Calculated properties

compound & case & method & remark & leaving-group distance d(Zr–O_lg) at the attacked Zr [Å] & distance from the molecule-derived attacking H to the attacked Zr site [Å] & distance between the molecule's attacking and transferred hydrogen atoms [Å] & d(O_leaving–H_transferred) [Å] \\
\hline
Zr2Al2O7 in the amorphous state & reaction Zr-O + H2 → Zr-H + H-O of one molecule with one Zr-O bond, at a 2.21 Å Zr–O bond taken as representative, attacked Zr coordinated to 7 O, leaving O to 2 Al and 1 Zr at angles of 97° and 139° to the bond, FS & r²SCAN+rVV10 & a learned potential made the glass; other bonds change too; the attacked bond doesn't fully break & 2.35 & 1.97 & 3.42 & 0.98 \\